{"compound": "mercury tin arsenide HgSnAs2", "space_group": "I-42d, no. 122", "method": "PBE", "mass density [g cm⁻³]": 6.56, "energy above the convex hull of competing phases [meV atom⁻¹]": 19, "cohesive energy [eV/atom]": 2.34, "D(EF) [per eV per atom]": 0.016}
{"compound": "AgAl3S5", "space_group": "Cm", "method": "r²SCANh", "cell volume per atom [A^3/atom]": 21.7}
{"compound": "RuMo2Se4", "space_group": "P-1", "method": "HSE06", "calculated band gap [eV]": 0.92, "measured": "RuMo2Se4 (Chevrel phase, R-3): band gap = 1.3 eV"}
{"compound": "Sr(O2)2", "space_group": "I4/mcm, no. 140", "method": "r2SCAN", "formation energy from the elements [eV/atom]": -1.18}
{"compound": "BaPrFe2O6", "space_group": "I4/mmm", "method": "r2SCAN", "formation energy from the elements [eV/atom]": -2.45}
{"compound": "CdAsP", "space_group": "P4_122, no. 91", "method": "HSE06", "calculated minimum vertical gap between the valence and conduction bands [eV]": 1.16}
{"compound": "Ni2ZrAl intermetallic", "space_group": "Fm-3m, no. 225", "method": "PBE", "net magnetization [μB/atom]": 0.00}
{"compound": "GdBi3O4Cl4", "space_group": "Pmm2", "method": "r²SCAN+D3", "mass density [g cm⁻³]": 7.47, "energy above the convex hull of competing phases [meV atom⁻¹]": -8}
{"compound": "potassium terbium arsenide K7TbAs2", "space_group": "R-3m, no. 166", "method": "a learned potential, which relaxed it where DFT didn't", "equilibrium volume predicted by a machine-learned interatomic potential [A^3/atom]": 52.71, "MLIP formation energy of the MLIP-relaxed structure [eV/atom]": -0.319, "ML-potential energy above competing phases at the potential's own optimised structure [meV atom⁻¹]": 189}
{"compound": "Co4Fe5Ge3O16", "space_group": "Cm, no. 8", "method": "r²SCAN+U", "remark": "the magnetic order is undecided", "energy change from FM to the most stable non-FM ordering [meV per magnetic atom]": -28}
{"compound": "LiAgIn2Po4", "space_group": "Pc, no. 7", "method": "r²SCAN+rVV10", "modulus of rigidity [GPa]": 9, "elastic modulus [GPa]": 24}
{"compound": "thallium mercury sulfide TlHgS2", "space_group": "I222, no. 23", "method": "optB88-vdW", "mass density [g cm⁻³]": 6.93, "measured": "TlHgS2 (phase not stated): density = 6.34 g/cm³ (X-ray density)"}